MVS gives Ga3B2Sb5 [I-4m2] a calculated smallest valence-to-conduction band gap at the same k-point of 0.417 eV.

r²SCAN gives CaMgTi4O10 [Amm2] a calculated smallest valence-to-conduction band gap at the same k-point of 3.243 eV.

RS-DDH predicts that LaGeO2Br [I4mm] has a calculated smallest valence-to-conduction band gap at the same k-point of 4.234 eV.

HSE06 gives ordered Ga0.6Al0.4As [I-4m2] (ε_biax = -2% in the (001) plane) (remark: doubtful: the k-mesh, or the interpolation on it, may be too coarse) a calculated smallest valence-to-conduction band gap at the same k-point of 2.013 eV. Measurements on Ga0.6Al0.4As (alloy, F-43m) find a band gap of 1.92 eV (film, 296 K, band-edge photoluminescence peak energy, composition by AES).

EV93 predicts that AgCdPS4 [I-4] has a calculated smallest valence-to-conduction band gap at the same k-point of 2.895 eV.

PBEsol predicts that K2NaLiPbO4 [Cm] has a calculated smallest valence-to-conduction band gap at the same k-point of 1.176 eV.

DD-r2SCANH predicts that C10H20MgO12 [P-1] (under an applied pressure of 1.5 GPa) has a calculated smallest valence-to-conduction band gap at the same k-point of 6.065 eV.

revM06 gives KScS2 [P63/mmc] a calculated smallest valence-to-conduction band gap at the same k-point of 5.315 eV.

mBJ gives ordered CdS0.5Se0.5 [R-3m] (shear strain of +3% between the [1-100] and [11-20] directions) a calculated smallest valence-to-conduction band gap at the same k-point of 1.113 eV.

HSE06 predicts that Zn4HgS4Te [Cm] has a calculated smallest valence-to-conduction band gap at the same k-point of 1.204 eV.

HSE06 gives PbTiGeO5 [C2/c] (under an applied pressure of 16 GPa) a calculated smallest valence-to-conduction band gap at the same k-point of 2.749 eV and a median photon energy of the optical transitions of 8.042 eV.

SCAN0 gives YCu2BiO2Se2 [Cmm2] (at 15 GPa) a calculated smallest valence-to-conduction band gap at the same k-point of 3.421 eV.

GW (G₀W₀@HSE06) gives BeZnSeTe [Pmm2] a calculated smallest valence-to-conduction band gap at the same k-point of 2.782 eV.

r2SCAN0 gives HgWO4 [C2/c] a calculated smallest valence-to-conduction band gap at the same k-point of 5.210 eV.

PBEsol gives Na2Li2MgZnTe4 [Cm] a calculated smallest valence-to-conduction band gap at the same k-point of 1.133 eV.

Hartree-Fock gives Sb2Se2Te [R3m] (shear strain of +2.4% between the [11-20] and [0001] directions) a calculated smallest valence-to-conduction band gap at the same k-point of 4.621 eV.

HSE06 predicts that In4Al3Sb7 [R3m] (+1.5% biaxial strain in the (0001) plane) has a calculated smallest valence-to-conduction band gap at the same k-point of 0.783 eV, an energy difference ΔE with respect to the unstrained lattice of 4.783 meV per atom and an average in-plane stress (tensile positive) of 1.520 GPa.

HSE03 predicts that fluorite CaF2 (+3% biaxial strain parallel to (110), zero out-of-plane strain) has a calculated smallest valence-to-conduction band gap at the same k-point of 8.910 eV and a hole eff. mass (directional harmonic avg.) of 2.061 m₀. Experimentally, unstrained CaF2 (fluorite, Fm-3m) has a smallest direct gap of 11.7 eV (single crystal, Γ15-Γ1 interband transition, above exciton peak, reflection spectra).

HSE06 gives Ba2Sc2O5 [Pbam] (under an applied pressure of 8 GPa) a calculated smallest valence-to-conduction band gap at the same k-point of 4.474 eV and a median photon energy of the optical transitions of 10.56 eV.

LDA predicts that Mg2SiGeO6 [P1] (uniaxial [001] strain of +1.5%) has a calculated smallest valence-to-conduction band gap at the same k-point of 0.807 eV.

optB88-vdW gives KSbI4 [C2/m] a calculated smallest valence-to-conduction band gap at the same k-point of 1.605 eV.

evGW0@r2SCAN predicts that a two-dimensional (2D) nanosheet of ordered MoS1.5Te0.5 has a calculated smallest valence-to-conduction band gap at the same k-point of 2.386 eV.

r2SCANh gives La3CuSnSe7 [P6_3] a calculated smallest valence-to-conduction band gap at the same k-point of 2.291 eV.

HSE06+D3 predicts that C2H6Cd [P2_1/c] (shear strain of +6.75% between the [010] and [100] directions) has a calculated smallest valence-to-conduction band gap at the same k-point of 4.994 eV, an energy difference ΔE with respect to the unstrained lattice of 0.522 meV per atom and a shearing stress of 0.250 GPa.

DD-PBE0 gives SiC2N4 [Pn-3m] (remark: doubtful: the step to a band edge, which was taken from another method's bands, may not hold here) a calculated smallest valence-to-conduction band gap at the same k-point of 7.209 eV.

DD-r2SCANH gives Mg2C [Fm-3m] (ε_biax = -2.25% in the (001) plane) a calculated smallest valence-to-conduction band gap at the same k-point of 2.891 eV.

PBEsol gives WTeO6 [Cmmm] (+1.6% biaxial strain parallel to (100), zero out-of-plane strain) a calculated smallest valence-to-conduction band gap at the same k-point of 0.837 eV.

r2SCAN+D3(BJ) gives AsSeF [P21] a calculated smallest valence-to-conduction band gap at the same k-point of 2.058 eV.

HSE06+D3(BJ) gives C6H16ClN [P31c] (under an applied pressure of 1.5 GPa) a calculated smallest valence-to-conduction band gap at the same k-point of 7.803 eV.

LDA gives C7H3ClN2O2 [P-1] (+2.25% biaxial strain parallel to (001), zero out-of-plane strain) a calculated smallest valence-to-conduction band gap at the same k-point of 2.615 eV.

HSE06 gives Al7P4Sb3 [R3] (-3% biaxial strain parallel to (11-20), zero out-of-plane strain) a calculated smallest valence-to-conduction band gap at the same k-point of 2.034 eV, a hole eff. mass (directional harmonic avg.) of 0.343 m₀, an energy difference ΔE with respect to the unstrained lattice of 25.74 meV per atom and an average in-plane stress (tensile positive) of -6.059 GPa.

r2SCANh gives CsScTe2 [Ama2] (in the unit cell of CsAlTe2) a calculated smallest valence-to-conduction band gap at the same k-point of 2.200 eV.